Simulation summary

crystal & system & functional & remark & core-level Zr 3d5/2 binding-energy shift (relative to the substrate's own line) [eV] \\
\hline
monoclinic ZrO$_{2}$($\bar{1}$11) hydroxylated to 4.5 bridged OH groups/nm² & surface Zr atom (bonded to 6 O, and to Cl of the adsorbate; 1.6 Å below the adsorbate-free surface's top heavy atom; one of 2 alike) beside intact adsorbed Cl2, surface coverage 0.75 nm⁻² & HSE06 ΔSCF on r2SCAN+rVV10 geometries & its lab check passed, but had no case like this; at best metastable, as a reacted form is lower; a bond of the surface opens; less sure for a transition metal in a compound & -0.24 \\